aluminum nitride, P$_{Al}$, charge -1, spin 1/2, about Cs symmetry, nucleus: Al with 4 N at 1.87 to 1.90 Å, 6.63 Å from the atom with the most spin, mean of 2 alike | DD-PBE0 on HSE06 geometries (remark: this charge is never the stable one; rough, as it's sensitive to the k-mesh; the isotropic part lacks core polarization) | a$_{iso}$(²⁷Al) 6.66 MHz | b(²⁷Al) = (A$_∥$ − A$_{iso}$)/2 0.22 MHz